DFT-r2SCAN gives intermetallic Ca4IrGa3 (space group Pmm2) a nearest-neighbour Ir–Ga distance of 2.45 Å, a distance between nearest gallium atoms of 2.58 Å, a nearest-neighbour Ca–Ir distance of 2.96 Å and a nearest-neighbour Ca–Ga distance of 3.06 Å.
DFT-r2SCAN gives Gd2CuZnAs2O2 (space group P-4m2) a nearest-neighbour Gd–O distance of 2.27 Å, a nearest-neighbour Cu–As distance of 2.50 Å and a nearest-neighbour Zn–As distance of 2.50 Å.
DFT-r2SCAN predicts that Ta5Nb7 (space group Cmmm) has a distance between nearest niobium atoms of 2.85 Å and a nearest-neighbour Ta–Nb distance of 2.85 Å.
r2SCAN+rVV10 gives C4H2F2N2O3 (space group P212121) a nearest-neighbour H–N distance of 1.02 Å, a nearest-neighbour C–O distance of 1.21 Å and a nearest-neighbour C–F distance of 1.34 Å.
DFT-r2SCAN predicts that La2Pd3AgSb4 (space group P-4m2) has a nearest-neighbour Pd–Sb distance of 2.61 Å, a nearest-neighbour Ag–Sb distance of 2.75 Å and a nearest-neighbour La–Sb distance of 3.51 Å.
r2SCAN+U gives yttrium manganese iron oxide (YMnFeO5) (space group Pbam) a nearest-neighbour Fe–O distance of 1.88 Å, a nearest-neighbour Mn–O distance of 1.89 Å and a nearest-neighbour Y–O distance of 2.30 Å.
DFT-r2SCAN gives intermetallic NiRhAl2 (space group P4/mmm) a nearest-neighbour Ni–Al distance of 2.54 Å and a nearest-neighbour Rh–Al distance of 2.54 Å.
DFT-r2SCAN gives Nb4GaSb2 (space group I4/mcm) a distance between nearest gallium atoms of 2.49 Å, a nearest-neighbour Nb–Ga distance of 2.69 Å and a nearest-neighbour Nb–Sb distance of 2.85 Å.